{"formula": "Ni4Cu3Zn", "sg": "I4/mmm", "case": "(100) surface, 5.9 Å film", "xc": "GGA-PBEsol", "electron work function [eV]": 5.06}